Simulation summary

1. Mo2SSe7Sn2 (Pm, #6): r2SCAN+rVV10 (remark: doubtful: it includes the strain energy of another functional's geometry) SnMoSe4–SnMoS4 mixing energy (P21/m endmembers as reference) 21.29 meV atom⁻¹